compound; symmetry; system; method; remark; calculated band gap [eV]
MnS; P63/mmc; -; HSE06 hybrid DFT; not the ground state; 0.00
Sc2GaAlN4; I-4; +3% uniaxial strain along [110], other dimensions held; r2SCAN meta-GGA; -; 3.18